Compound  Symmetry  System  Theory  Result  expt.
Ag3AsSe4  No. 121  temperature: 300, bands: hse06, doping: 20  Boltzmann transport at a constant relaxation time (r2SCAN's bands fitted to HSE06's, with spin-orbit coupling)  n-type Seebeck coefficient S (CRTA, n = 10²⁰ cm⁻³, T = 300 K) -45 μV/K; n-type conductivity mass at 300 K and a doping level of 10²⁰ cm⁻³ 0.29 mₑ; n-type Fermi surface complexity factor Nv*K* at 10²⁰ cm⁻³ and 300 K 1.2; peak thermoelectric power factor (PF) for electrons at 300 K with a constant relaxation time of 10 fs 1.1 μW/(cm K²); maximum n-type power factor along the best axis at 300 K (τ = 10 fs) 1.2 μW/(cm K²); ratio of the maximum n-type power factor along the best axis to the worst-axis power factor at the same carrier concentration and 300 K 1.0  -
AgSbTe2  P4/mmm  -  r2SCAN+rVV10  mass per unit volume 7.26 g/cc; E_compound − E_competing phases 67 meV per atom; cohesive energy Ec 2.79 eV atom⁻¹; N(EF) 0.35 per eV per atom  AgSbTe2 (Fm-3m): density 7.12 g/cm³ (composition possibly Ag19Sb29Te52)
Gd2GaSn  No. 38  -  r²SCAN  mass per unit volume 7.91 g/cc; E_compound − E_competing phases 11 meV per atom; cohesive energy Ec 4.33 eV atom⁻¹; N(EF) 0.39 per eV per atom  -
Ca3Mg4Sn4  No. 71  -  r2SCAN+rVV10  net magnetic moment μ 0.00 Bohr magnetons per atom  -
Ge7F16  No. 9  -  r²SCAN  bulk modulus K 17 GPa  -
CoNi6Al  No. 123  neutral Ni vacancy (V(Ni))  r²SCAN  vacancy-induced change in total magnetic moment -0.82 Bohr magnetons  -
Ba3IrO5  Immm  -  r²SCAN  elongation of the Wulff polyhedron 1.056; flatness of the equilibrium crystal shape 1.1; percentage of total facet area from the dominant form in the equilibrium morphology 30 %; weighted surface energy γ̄ (Wulff shape) 0.78 J m⁻²; formation energy E_f of 5 nm NPs -2.169 eV atom⁻¹; sphericity (Wulff construction) 0.93  -
NaAlTi3O8  Cm  -  HSE  calculated min. direct gap 4.44 eV  -
MgPtAl2  No. 63  (0 1 0)-oriented surface  r²SCAN  work function 3.34 eV  -
GdCuSb2  P4/nmm  -  r2SCAN+rVV10  mass per unit volume 8.47 g/cc; E_compound − E_competing phases -8 meV per atom; cohesive energy Ec 4.22 eV atom⁻¹; N(EF) 0.34 per eV per atom  -
AlGe  No. 2  -  r²SCAN  calculated bandgap energy 0.00 eV  -
Ca7Pd8InTe8O48  No. 1  -  r2SCANh  E_form -1.44 eV atom⁻¹  -
α-Si3N4  -  -  SCAN  mass per unit volume 3.20 g/cc  density 3.18 g/cm³ (α hexagonal, theoretical density)
Hf2Ta2Rh  I4/mmm  (103) surface  r²SCAN  work function 3.86 eV  -
Zr5AgPb3  No. 193  -  r²SCAN  bulk modulus K 108 GPa  -
YMg5Pd6  No. 65  -  r²SCAN  cell volume per atom 16.8 A^3/atom  -